| crystal | symmetry | case | theory | ΔE vs. the undeformed cell [meV/atom] | avg. in-plane stress (+ = tension) [GPa] |
|---|---|---|---|---|---|
| AsCuIn₂Se₂ | I4̄m2, No. 119 | +3% biaxial strain parallel to (001) | r²SCAN | 9.368 | 1.892 |